Computed values

According to r²SCAN, a Pt-on-Ti substitution in tetragonal lead(II) titanate (P4mm) has a distance from the Pt atom to its nearest neighbour, O (charge +1) of 1.88 Å, a displacement of the Pt atom from the lattice site (charge +1) of 0.37 Å, a distance from the Pt atom to its nearest neighbour, O (charge 0) of 1.97 Å, a displacement of the Pt atom from the lattice site (charge 0) of 0.35 Å, a distance from the Pt atom to its nearest neighbour, O (charge -2) of 2.00 Å and a displacement of the Pt atom from the lattice site (charge -2) of 0.24 Å.